Simulation summary

## gas-phase dissociation ZrCp(NH2) → Zr(NH2) + Cp
CCSD(T)//ωB97X-D3(BJ) results
remark: not checked against measurements; a ground state's spin is unsure
bond dissociation energy at 0 K: 4.50 eV

## amorphous In-Zn oxide (In:Zn = 5:1), O atom (bonded to 3 In at 2.06 to 2.26 Å), defect-free, quenched sample 1
LAK on r²SCAN geometries results
remark: such values missed their lab check; a learned potential made the glass
quadrupole coupling C_Q of ¹⁷O: 3.25 MHz

## amorphous In-Ga-Zn oxide (In:Ga:Zn = 5:1:3), In atom (neighbours O at 2.06, 2.13, 2.15, 2.17 and 2.20 Å; nearest metal In at 3.19 Å; 2.5 Å from the defect) at interstitial H (charge +1; as a hydroxyl; nearest metals In at 2.5 Å, In at 2.7 Å, Zn at 2.8 Å, In at 2.9 Å and In at 3.0 Å)
r2SCAN results
remark: not checked against measurements; a learned potential made the glass; without the cell's charged background, about 0.2 eV higher per unit of positive charge; with the core hole its sign may differ
initial-state In 1s binding-energy shift (relative to its element's mean in the defect-free film): 0.34 eV
initial-state In 1s binding-energy shift (relative to the same atom without the defect): 0.18 eV

## β-Si3N4(0001) with 6.0 NH2 and 6.0 NH per nm², C atom (in C5HF6O2, which has no bond to the surface; bonded to O and 2 C; one of 2 alike) of reacted hexafluoroacetylacetone (enol) (split into C5HF6O2 (with no bond to the surface) and H (on N)), coverage 0.67 per nm²
PBEsol ΔSCF on r²SCAN+rVV10 geometries results
remark: not checked against measurements; other products may be lower; less sure, as electrons probably drifted into a level that the hole pulls down
core-level C 1s binding-energy shift (relative to C bonded to O and 2 C in gaseous Hhfac, 1.23, 1.43 and 1.54 Å from its heavy neighbours): -3.45 eV

## amorphous In-Ga-Zn-O (In:Ga:Zn = 2:3:1), Ga atom (bonded to 5 O; 2.56 Å from the defect) at interstitial H (charge -1; as H on metal; nearest metals Zn at 1.6 Å, Ga at 2.6 Å, Ga at 2.7 Å, Ga at 3.1 Å and Ga at 3.1 Å)
LAK on r²SCAN geometries results
remark: such values missed their lab check; a learned potential made the glass; usually not the lowest form at this charge
quadrupole coupling C_Q of ⁷¹Ga: -17.6 MHz

## interstitial H in loosely packed, low-density amorphous InGaZnO4 (5.53 g/cm³), sample-averaged value
HISS results
remark: a learned potential made the glass; the activation energy is too high, to judge by measurements
long-range migration barrier from the deepest site (charge +1): 1.52 eV

## gas-phase reaction SiCl(CH3)3 + cyclo[CH2SiH2CH2SiH2] → Si(CH3)3(CH2SiH2CH2SiH2Cl), second reactant: a molecular model of a carbosilane ring of two Si; surface modeled: a low-k organosilicate
transition-state theory with Eckart tunneling on PW6B95-D3(BJ)//ωB97X-D3(BJ) results
remark: not checked against measurements; another of the model's groups binds in the highest saddle, which may lie too low
log10 of the rate constant in cm³ molecule⁻¹ s⁻¹ (100 °C, high-pressure limit): -41.7
log10 of the rate constant in cm³ molecule⁻¹ s⁻¹ (200 °C, high-pressure limit): -36.2
log10 of the rate constant in cm³ molecule⁻¹ s⁻¹ (300 °C, high-pressure limit): -32.5
log10 of the rate constant in cm³ molecule⁻¹ s⁻¹ (400 °C, high-pressure limit): -29.9

## MoH2Cp adsorbed on Si-terminated tetragonal MoSi2(112)
r²SCAN+rVV10//rev-vdW-DF2 results
remark: the same calculation in rev-vdW-DF2 missed its lab check; some starts fell apart, so it may be short-lived
formation energy (against Mo(s), CH4(g) and H2(g)): 4.59 eV